transition-state theory on ωB97M-V//r²SCAN+rVV10 run on amorphous HfO2 surface with an OH density of 6.7 nm⁻², reaction O-[C4H12NSi]* + Hf(NMe2)4 → O-Hf(NMe2)3* + [C4H12NSi]NMe2 (Hf(NMe2)4 = tetrakis(dimethylamido)hafnium) at a full inhibitor layer of bis(dimethylamino)dimethylsilane (bound by SiMe2(NMe2)2 + H* → SiC4H12N* + C2H7N; 1.7 per nm²), less one molecule per cell,, at a gas pressure of 10 Pa, in a 1.19 nm² simulation cell (remark: not checked against measurements; from a constrained structure, not a true saddle; one patch of a glass that a learned potential made; with estimated vibrations) finished: log10 of the rate constant of the reaction from the adsorbed state in s⁻¹ (250 °C) = -4.4
transition-state theory on ωB97M-V//r²SCAN+rVV10 run on amorphous SiO2 with 4.1 OH per nm², reaction O-H* + Ru(EtCp)2 → O-Ru(EtCp)* + EtCpH (Ru(EtCp)2 = bis(ethylcyclopentadienyl)ruthenium) at a full inhibitor layer of 1,2,4-triazole (bound by triazole + OH* → C2H2N3* + H2O; 3.4 per nm²), 1.45 nm² cell, gas at 10 Pa (remark: not checked against measurements; from a constrained structure, not a true saddle; one patch of a glass that a learned potential made; the slab has a lower form; with estimated vibrations) finished: log10 of the rate constant of the reaction from the adsorbed state in s⁻¹ (250 °C) = -49.8
transition-state theory on rev-vdW-DF2//r²SCAN+rVV10 run on Si0.5Ge0.5(100)-(2×1), with one H on each dimer atom, reaction Ge-H* + Si2H6 → Ge-SiH3* + SiH4, 1.22 nm² cell, gas at 10 Pa (remark: this method missed its lab check on sticking probabilities; one random arrangement of the alloy; with estimated vibrations) finished: log10 of the rate constant of the reaction from the adsorbed state in s⁻¹ (250 °C) = -6.6
transition-state theory on optB88-vdW//r²SCAN+rVV10 run on Cu2O(100) slab with 5.6 bridge-bonded OH per nm² (native Cu oxide model), reaction O-[C3H9Si]* + MoCl5 → O-MoCl4* + [C3H9Si]Cl at a full inhibitor layer of (dimethylamino)trimethylsilane (bound by SiMe3(NMe2) + H* → SiC3H9* + C2H7N; 2.8 per nm²), less one molecule per cell,, at a gas pressure of 10 Pa, in a 1.43 nm² simulation cell (remark: not checked against measurements; an unconfirmed saddle; with estimated vibrations) finished: log10 of the rate constant of the reaction from the adsorbed state in s⁻¹ (400 °C) = -2.7
transition-state theory on optB88-vdW//r²SCAN+rVV10 run on β-Si3N4(0001) with 6.0 OH and 6.0 NH per nm², carrying the product of Ru(dmbd)(CO)3 → Ru(dmbd)(CO)2* + CO, reaction Ru(dmbd)(CO)2* + H2 → Ru(dmbd)(CO)(H2)* + CO, at a gas pressure of 10 Pa, in a 1.50 nm² simulation cell (remark: not checked against measurements; the adsorbed and transition states count from slightly different forms of the surface; the reference surface relaxed to a lower form; the slab has a lower form) finished: log10 of the rate constant of the reaction from the adsorbed state in s⁻¹ (250 °C) = -5.3
transition-state theory on optB88-vdW//r²SCAN+rVV10 run on amorphous Al2O3 surface with an OH density of 7.2 nm⁻², reaction SiH4 → SiH3* + H*, at a gas pressure of 10 Pa, in a 1.11 nm² simulation cell (remark: r2SCAN+rVV10 missed its lab check on sticking probabilities; includes a surface proton's move; one patch of a glass that a learned potential made; the slab has a lower form; with estimated vibrations) finished: log10 of the rate constant of the reaction from the adsorbed state in s⁻¹ (250 °C) = 0.8
transition-state theory on optB88-vdW//r²SCAN+rVV10 run on clean Ru(0001) surface, reaction Ti(NMe2)4 → Ti(NMe2)3* + NMe2* (Ti(NMe2)4 = tetrakis(dimethylamido)titanium), at a gas pressure of 10 Pa, in a 1.01 nm² simulation cell (remark: r2SCAN+rVV10 missed its lab check on sticking probabilities; crowded by its periodic images; with estimated vibrations) finished: log10 of the rate constant of the reaction from the adsorbed state in s⁻¹ (250 °C) = 6.8
transition-state theory on optB88-vdW//r²SCAN+rVV10 run on bare W(110), reaction Hf(NMe2)4 → Hf(NMe2)3* + NMe2* (Hf(NMe2)4 = tetrakis(dimethylamido)hafnium) at a full inhibitor layer of 1,3-dimethylimidazol-2-ylidene (bound by IMe → C5H7N2* + ½ H2; 3.4 per nm²), 1.48 nm² cell, gas at 10 Pa (remark: not checked against measurements; with estimated vibrations) finished: log10 of the rate constant of the reaction from the adsorbed state in s⁻¹ (250 °C) = -18.4
transition-state theory on optB88-vdW//r²SCAN+rVV10 run on clean Cu(111) surface, reaction Hf(OtBu)4 → C16H35HfO4* + H* (by C-H scission; Hf(OtBu)4 = tetrakis(tert-butoxo)hafnium) at a full inhibitor layer of ethanol (bound by EtOH → C2H5O* + ½ H2; 4.7 per nm²), less one molecule per cell,, at a gas pressure of 10 Pa, in a 1.48 nm² simulation cell (remark: not checked against measurements; the inhibitors move aside, over an unknown barrier; with estimated vibrations) finished: log10 of the rate constant of the reaction from the adsorbed state in s⁻¹ (250 °C) = -3.7
transition-state theory on optB88-vdW//r²SCAN+rVV10 run on amorphous Ta2O5 surface with an OH density of 4.7 nm⁻², reaction MoO2Br2 → MoO2Br* + Br*, at a gas pressure of 10 Pa, in a 1.27 nm² simulation cell (remark: r2SCAN+rVV10 missed its lab check on sticking probabilities; a higher saddle may lie on the way; includes a surface proton's move; one patch of a glass that a learned potential made; other bonds change too; the saddle may be that of another motion; the slab has a lower form; with estimated vibrations) finished: log10 of the rate constant of the reaction from the adsorbed state in s⁻¹ (250 °C) = 12.3
transition-state theory on rev-vdW-DF2//r²SCAN+rVV10 run on model native oxide of W: a-WO3, 4.1 OH nm⁻², reaction MoOCl4 → MoOCl3* + Cl*, at a gas pressure of 10 Pa, in a 1.46 nm² simulation cell (remark: this method missed its lab check on sticking probabilities; one patch of a glass that a learned potential made; with estimated vibrations) finished: log10 of the rate constant of the reaction from the adsorbed state in s⁻¹ (250 °C) = 6.2